cubic Pb3Se4Sn (Pm-3m), chlorine on the selenium site (next to 6 Pb), 12.5% Cl substitution
functional: rev-vdW-DF2
calculated ε(lowest unoccupied) − ε(highest occupied): 0.000 eV

trigonal ordered Sn0.25Ge0.625Si0.125 (P3m1)
functional: rev-vdW-DF2
calculated ε(lowest unoccupied) − ε(highest occupied): 0.000 eV

In2GaAlAs4 (Pmm2), neutral As-on-In antisite, 32-atom cell
functional: DFT (LDA)
calculated ε(lowest unoccupied) − ε(highest occupied): 0.129 eV

Ga2ScN3 (P63mc), C substituting for N (next to 3 Ga and 1 Sc), 1 in 24
functional: HSE06+D3(BJ)
calculated ε(lowest unoccupied) − ε(highest occupied): 1.397 eV
cell spin magnetic moment: 1 μB
highest spin moment of any atom: 0.450 μB

trigonal AlN3ScY (P3m1), selenium on the nitrogen site (next to 3 Sc and 3 Y), 16.7% Se substitution
functional: rSCAN
calculated ε(lowest unoccupied) − ε(highest occupied): 0.000 eV

tetragonal ordered Mg0.5Zn0.5Cl2 (P-4m2), selenium on the chlorine site (next to 2 Zn), 3.12% Se substitution
functional: PBE0@PBE
calculated ε(lowest unoccupied) − ε(highest occupied): 3.016 eV
cell spin magnetic moment: 1 μB
highest spin moment of any atom: 0.372 μB

LiScCoH5 (P4/nmm), Ti substituting for Sc, 1 in 4
functional: DFT (LDA)
remark: doubtful: the moment doesn't fit the electron count, so bands are partly filled on this k-mesh
calculated ε(lowest unoccupied) − ε(highest occupied): 0.000 eV

rhombohedral ordered In0.25Ga0.75As (R3m), silicon on the gallium site (site 2 of 3), 1 of 12 replaced
functional: DFT-PBE
calculated ε(lowest unoccupied) − ε(highest occupied): 0.000 eV